| Formula | Symmetry | Method | Result | experimental value |
|---|---|---|---|---|
| CaGe4O9 | C2 | r2SCAN meta-GGA | E_above_hull 27 meV/atom; cohesive energy 5.14 eV atom⁻¹; volumetric mass density 4.65 g/cc | CaGe4O9 (hexagonal): density = 4.61 g/cm³ |
| LiSbF4 | No. 198 | r2SCAN meta-GGA | E_above_hull 0.0 meV/atom; cohesive energy 3.99 eV atom⁻¹; volumetric mass density 4.24 g/cc; E_form (SOC) -2.713 eV atom⁻¹ | - |